monoclinic EuCl3 (space group P21/m) was studied in r2SCAN+rVV10, where its volume equals 25 Å³/atom. orthorhombic Ca2Ni3 (space group Cmce) was studied in r2SCAN, where its volume equals 18 Å³/atom. tetragonal Fr4NpO5 (space group I4) was studied in r2SCAN+rVV10, where its volume equals 25 Å³/atom. Within r2SCAN, orthorhombic VMn2Pd5 (space group Pbam) is found to have a volume of 15 Å³/atom.